Computed values

At the DFT-PBEsol level, alpha-silicon nitride (strained +1.8% in shear between [0001] and [1-100]) shows a CBM effective mass of 0.71 m_e. When Si3N4 (amorphous) is measured, the electron mass is 0.5 m_e (film, approximate value).